Simulation summary

## amorphous InGaZnO4 (cooled at 3 K/ps), O atom (bonded to 1 Ga and 2 Zn at 1.79 to 1.95 Å), defect-free, quenched sample 5
r2SCAN meta-GGA results
remark: such values missed their lab check; a learned potential made the glass
¹⁷O quadrupolar coupling constant C_Q: 4.78 MHz
asymmetry parameter η of the electric field gradient tensor: 0.63